DFT results

| Formula | Space group | Case | Theory | Result |
|---|---|---|---|---|
| SrGeH6 | Fm-3m | - | DFT-PBEsol | electron effective mass m* 0.37 mₑ |
| AuZnInSe3 | Cm, No. 8 | ordered, space group P1, 57% unlike pairs | DFT-HSE06 | calculated energy band gap 1.5 eV |